{"compound": "uncovered (0001) face of ruthenium", "system": "Cl atom (in Cl3Mo; bonded to Mo, and to Ru of the surface; Cl-Mo 2.48 Å, Cl-surface Ru 2.52 Å) of the adsorbed product of the step MoCl4* → MoCl3* + Cl* (earlier: MoCl5 dissociates at its bond to Cl), adsorbed at an areal density of 0.99/nm²", "method": "PBEsol ΔSCF on r2SCAN+rVV10 geometries", "remark": "not checked against measurements; the product may have lower forms", "Cl 2p3/2 binding energy plus the adsorbate-free surface's work function minus the 2p3/2 binding energy of Cl bonded to H in gaseous HCl [eV]": -3.75}
{"compound": "quartz (SiO2)", "space_group": "P3221", "system": "complex formed by substitutional P on the Si site and substitutional B on the Si site, charge +1, spin 1/2, about C1 symmetry, nucleus: O with 1 B at 1.39 Å and 1 Si at 1.61 Å, 2.45 Å from the atom with the most spin", "method": "r2SCAN on HSE06 geometries", "remark": "in a test radical the isotropic part was over 25% off the all-electron value", "isotropic hyperfine interaction with the oxygen-17 nucleus [MHz]": -4.20, "axial component of the ¹⁷O hyperfine tensor, (A∥ − A_iso)/2 [MHz]": -8.80}
{"compound": "reaction TiCp2* → Ti(cyclo[CCHCHCHCH])(Cp)* + H* on N/Ti-terminated TiN(100)", "method": "harmonic transition-state theory on RPBE//rev-vdW-DF2", "log10 of the rate constant of the forward reaction in s⁻¹ at 200 °C": 6.7, "log10 of the rate constant of the forward reaction in s⁻¹ at 300 °C": 7.8, "log10 of the rate constant of the forward reaction in s⁻¹ at 400 °C": 8.5, "log10 of the site-normalized backward rate constant in s⁻¹ at unit coverages, 300 °C": 7.9}
{"compound": "amorphous InGaZnO4 of low density (4.75 g/cm³)", "system": "In atom (with a share of the trapped electrons; neighbours O at 2.19 and 2.44 Å; nearest metal Zn at 3.35 Å; 2.91 Å from the defect) at an O vacancy holding one H (charge -1; as H on metal; the missing O was bonded to 3 In; nearest metals In at 2.0 Å, In at 2.6 Å, In at 2.9 Å, Zn at 3.1 Å and In at 3.6 Å)", "method": "r2SCAN", "remark": "not checked against measurements; a learned potential made the glass; metals trap two of the electrons, and in HSE06 such forms are almost never as stable as charge +1; without the cell's charged background, about 0.2 eV higher per unit of positive charge; with the core hole its sign may differ", "initial-state In 1s core-level binding energy shift relative to the In average in the defect-free film [eV]": 0.41, "In 1s binding energy shift without final-state effects, relative to the same atom in the absence of the defect [eV]": 0.67}
{"compound": "amorphous In-Ga-Zn oxide (In:Ga:Zn = 3:2:1)", "system": "In atom (with a share of the trapped electrons; neighbours O at 2.27, 2.28, 2.51 and 2.64 Å; nearest metal In at 2.96 Å; 1.62 Å from the defect) at an O vacancy (charge 0; the missing O was bonded to 2 In and 1 Zn; nearest metals In at 1.6 Å, In at 2.3 Å, Ga at 2.8 Å, Zn at 2.9 Å and Ga at 3.4 Å)", "method": "LAK ΔSCF on r2SCAN geometries", "remark": "not checked against measurements; a learned potential made the glass", "core-electron binding energy shift ΔCEBE of In 3d from the In mean in the defect-free film [eV]": 0.28}
{"compound": "the gas-phase insertion Si(CH3)3(N(CH3)2) + SiF2 → CH3N(CH3)Si(CH3)2SiF2CH3", "method": "ωB97X-D3(BJ)", "Si–C distance in the product (broken bond) [Å]": 3.56, "residual Si···C Mayer bond order in the product after cleavage of that bond": 0.00, "Si-Si distance (new bond in the product) [Å]": 2.33, "Si-Si Mayer bond order (new bond in the product)": 0.90, "r(Si–C) for the bond formed in the product [Å]": 1.85, "Mayer bond index for the Si-C bond formed in the product": 1.14}
{"compound": "a-TiO2 slab with 4.1 surface OH per nm²", "system": "bis(ethylcyclopentadienyl)ruthenium adsorbed, cell footprint 1.46 nm², gas pressure set to 10 Pa", "method": "transition-state theory on r2SCAN+rVV10", "remark": "not checked against measurements; one patch of a glass that a learned potential made", "log10 θ_mol,eq (fractional, non-reactive) at 250 °C": -2.4}
{"compound": "the gas-phase ion-pair formation e⁻ + OsO3F → OsO3⁺ + F⁻ + e⁻", "method": "PBE0-D3(BJ)//ωB97X-D3(BJ)", "remark": "not checked against measurements", "Eth (thermochemical, 0 K) [eV]": 10.69}
{"compound": "Si2* → 2 Si* on Al/Rh-terminated RhAl(110)", "method": "rev-vdW-DF2", "remark": "not checked against measurements; an adsorbate's atoms are at most weakly bonded to each other", "reaction energy at infinite separation of the adsorbed species [eV]": -0.10}
{"compound": "rhombohedral HfO2 (111) slab model (space group R3, No. 146, 8 cation layers, no substrate)", "system": "indexed using lattice constants 5.1 × 5.1 × 5.1 Å, uncoated, each face named for its polarity prior to relaxation", "method": "r2SCAN+rVV10", "remark": "not checked against measurements; the film left that phase as it relaxed, and what it became depends on the search", "layer-resolved ECoN, cation layer 1 from the positive (P+) polar surface": 5.8, "layer-resolved ECoN, cation layer 2 from the positive (P+) polar surface": 6.7, "layer-resolved ECoN, cation layer 3 from the positive (P+) polar surface": 6.6, "layer-resolved ECoN, cation layer 4 from the positive (P+) polar surface": 6.6, "layer-resolved ECoN, cation layer 5 from the positive (P+) polar surface": 6.6, "layer-resolved ECoN, cation layer 6 from the positive (P+) polar surface": 6.6}
{"compound": "clean CoSi2(111) surface with Si–Co–Si trilayer termination", "system": "surface Co atom (bonded to 7 Si, and to Si of the adsorbate; 0.5 Å below the adsorbate-free surface's top heavy atom) beside reacted SiH2Cl2 (split into ClH2Si (on Co and Si) and Cl (on Co and Si)), adsorbed at an areal density of 0.91/nm²", "method": "r2SCAN+rVV10", "remark": "other products may be lower", "shortest Co-Si bond distance [Å]": 2.22, "longest Co–Si bond [Å]": 2.44, "substrate–adsorbate bond distance d(Co–Si) [Å]": 2.20}
{"compound": "a-In-Zn-O (cation ratio In:Zn = 1:1)", "system": "O atom (bonded to 3 In and 1 Zn; 3.86 Å from the defect) at interstitial H (charge +1; as a hydroxyl; nearest metals Zn at 2.5 Å, In at 2.6 Å, In at 2.6 Å, Zn at 2.6 Å and Zn at 2.9 Å)", "method": "LAK on r2SCAN geometries", "remark": "such values missed their lab check; a learned potential made the glass; includes a lasting rearrangement of the glass", "¹⁷O NMR quadrupolar coupling parameter C_Q [MHz]": 1.92}
{"compound": "polar orthorhombic (Pca21) HfO2 with Ce on 6.25% of the cation sites", "system": "(001) epitaxial film, -2% biaxial strain, alloy modeled by one Hf30Ce2O64 SQS", "method": "r2SCAN", "remark": "not checked against measurements", "calculated VBM–CBM gap (counting any defect levels) [eV]": 2.44}
{"compound": "Heusler Cu2TiAl", "method": "HSE06", "remark": "not checked against measurements", "Fermi surface area (both spin channels included) [Å⁻²]": 26.5, "average Fermi velocity [×10⁵ m/s]": 6.78, "density of states at the Fermi level [states/(eV atom)]": 0.325}
{"compound": "AlN(10-10) surface with one terminal Al-F bond per top-layer Al and one terminal N-H bond per top-layer N", "system": "etch step *Al + *NH + HCl(g) + H2O(g) → *Al-Cl + *NH-H + H2O(g) (HCl splitting its H-Cl bond over Al and NH, with H2O as the proton's relay), simulation cell of 0.93 nm²", "method": "r2SCAN+rVV10", "remark": "charges from the smooth valence density", "Bader charge QB (reacting Al, TS) [e]": 2.44, "Bader charge QB (reacting N, TS) [e]": -1.86, "Bader charge QB (reacting Cl, TS) [e]": -0.81, "Bader charge QB (reacting O, TS) [e]": -1.30}
{"compound": "perovskite-type BaTiO3", "system": "(001)-oriented film under -2% biaxial strain, space group P4mm, pseudocubic setting with a ≤ b", "method": "PBEsol", "remark": "the same calculation in r2SCAN+rVV10 missed its lab check; the cell is polar, so this may be a frozen ferroelectric's response; r2SCAN+rVV10 missed a lab check of how strain shifts anatase's soft mode", "wavenumber of the soft transverse optical phonon polarised along a [cm-1]": 102, "soft TO mode frequency for E ∥ b [cm-1]": 102, "soft-mode frequency along the c axis [cm-1]": 165, "proportion of the ionic dielectric response along a arising from the soft phonon": 0.99, "ratio of the soft-mode dielectric strength to the ionic permittivity along b": 0.99, "fraction of the c-axis ionic permittivity due to the soft mode": 0.43}